DFT results

With HSE06 hybrid DFT, we obtain for gadolinium on the lithium site in ferroelectric LiNbO$_3$ (space group R3c) a PL FWHM (300 K, hole capture, initial charge +1) of 0.45 eV.
With r2SCAN meta-GGA, we obtain for diffusion of gallium-site tin via gallium vacancies in GaP (path: the lowest for long-range travel, charge -2) (remark: a rival form or path lies close; not checked against measurements) an activation volume for migration (positive when the barrier increases with pressure) of 1.0 Å^3, a minimum ∂E$_m$/∂ε$_{biax}$ over orientations, (001) plane, tensile strain positive of -72 meV/%, a maximum ∂E$_m$/∂ε$_{biax}$ over orientations, (001) plane, tensile strain positive of 89 meV/%, a lower limit over orientations of the slope of hopping barrier versus tensile strain, uniaxial loading along [110] of -37 meV/% and a highest change in migration barrier per unit tensile strain over all orientations, uniaxial stress along [110] of 62 meV/%.
Calculations on the reaction Ir(C2H4)2(acac)* → Ir(C2H4)2* + acac* on Ir(111) precovered with 11.2 Al per nm² (1.61 nm² cell, acac: acetylacetonate) with harmonic transition-state theory on optB88-vdW//rev-vdW-DF2 (remark: the same calculation in rev-vdW-DF2 missed its lab check on clean surfaces' barriers; the surface itself rearranges; the search may have missed a lower arrangement of the layer; DFT didn't follow the whole path; may be too fast, as any rise to the separated fragments isn't counted) yield a log10 of the reaction probability per gas-surface collision at 300 °C of 0.0.
With transition-state theory with Eckart tunneling on ωB97M-V//ωB97X-D3(BJ), we obtain for the gas-phase protolysis Ir(cod)Cp + N2H4 → Ir(NH2NH)(cod) + CpH (cod: 1,5-cyclooctadiene) (remark: this method missed its lab check on rates) a log10(k$_∞$/k$_{coll}$) at 100 °C of -25.6, a log10(k$_∞$/k$_{coll}$) at 200 °C of -21.4, a log10(k$_∞$/k$_{coll}$) at 300 °C of -18.6 and a log10(k$_∞$/k$_{coll}$) at 400 °C of -16.7.